Simulation summary

Crystal, Symmetry, System, Theory, Result, experiment
Mg3N2, No. 167, under 4 GPa, PET-OMat-S (machine-learned potential), average κL at 300 K 13.17 W m⁻¹ K⁻¹; in-plane (⊥ c) lattice thermal conductivity at 300 K 12.63 W m⁻¹ K⁻¹; phonon thermal conductivity along the c-axis at 300 K 14.25 W m⁻¹ K⁻¹; average lattice thermal conductivity of the isotopically pure crystal at 300 K 13.63 W m⁻¹ K⁻¹, -
LiY2AuO2Te2, No. 115, +1.6% uniaxial deformation along [100], GW (G₀W₀@HSE06), theoretical bandgap 1.65 eV, -
Lu2GaTe, No. 166, -, PET-MAD-S 1.6 (machine-learned potential), arithmetic mean of the Voigt and Reuss shear moduli 24.19 GPa; VRH-averaged elastic modulus E 63.78 GPa; elastic stiffness coefficient c11 85.54 GPa; elastic stiffness coefficient c12 37.94 GPa; elastic stiffness coefficient c13 49.42 GPa; elastic stiffness coefficient c33 83.54 GPa, -
cubic perovskite BaSiO3, -, -, SCAN, ΔHf -2.81 eV per atom, BaSiO3 (P212121): formation enthalpy -1623.6 kJ/mol (298 K)
ZrMo2SiC4, No. 156, "+1% (10-10) biaxial strain, out-of-plane dimension fixed", hybrid DFT (HSE06), density of electronic states g(E) within roughly 0.2 eV on either side of the Fermi level 0.247 states/eV per atom; strain energy 3.556 meV atom⁻¹; average of the two in-plane principal stresses (tension taken as positive) 4.305 GPa, -
Mg4RhCu, No. 97, -, OFR2, density of electronic states g(E) within roughly 0.2 eV on either side of the Fermi level 0.241 states/eV per atom, -
Na3SbSe4, No. 121, -, hybrid DFT (HSE06), ΔHf -0.79 eV per atom, -
YTiHfIr2, No. 119, fixed YTiNbIr2 cell, r2SCAN+D3(BJ)-ATM, density of electronic states g(E) within roughly 0.2 eV on either side of the Fermi level 0.777 states/eV per atom, -